Calculated properties

PbAs₂O₆(101̄1) surface (P3̄1m, #162)
functional: DFT-r2SCAN
surface energy: 0.57 J/m²

ScInS₃(011̄2) surface (R3c, #161)
functional: DFT-r2SCAN
surface energy: 0.52 J/m²

Sm2Mo2C3 (C2/m), (10-1) surface
functional: DFT-r2SCAN
surface energy: 1.82 J/m²

Sr₂Au₅Zn₅(111) surface (Pmmm, #47)
functional: DFT-r2SCAN
surface energy: 0.90 J/m²

Sc₄SnN₃(101̄2) surface (P6₃/mmc, #194)
functional: DFT-r2SCAN
surface energy: 1.65 J/m²

LaHf₂Ir₂(105) surface (I4/mmm, #139)
functional: DFT-r2SCAN
surface energy: 1.63 J/m²

CuNpTe₂(110) surface (P2₁/c, #14)
functional: DFT-r2SCAN
surface energy: 0.44 J/m²

SrBi₂O₆(0001) surface (P3̄1m, #162)
functional: DFT-r2SCAN
surface energy: 0.74 J/m²